Calculated properties

Calculations on NiFeMn2 [Pmm2, no. 25] with LAK yield a density of states within about 0.2 eV of the Fermi level of 1.073 states/eV per atom and a mean Fermi velocity of 2.219 10⁵ m/s.

Calculations on In2AlSe2P2 [C2/m, no. 12] with DFT-PBEsol yield a volume of 21.4 Å³ per atom.